Simulation summary

| Compound | Space group | Method | B0 [GPa] |
|---|---|---|---|
| Sc4AgCd3 | P4/mmm | r²SCAN | 77 |